Calculated properties

With PBEsol on HSE06 geometries, we obtain for the Ir_Si defect in quartz (silica) [P3221] (charge 0, spin 3/2, about C1 symmetry, nucleus: O with 1 Si at 1.61 Å and 1 Ir at 1.84 Å, part of the defect, 1.84 Å from the atom with the most spin) an isotropic ¹⁷O hyperfine coupling a of -2.84 MHz, an axial ¹⁷O hyperfine coupling b (A∥ = a + 2b) of 7.28 MHz, a quadrupole coupling eQVzz/h of ¹⁷O of -4.54 MHz and a net spin on the atom (in its Voronoi cell) of 0.288 electrons.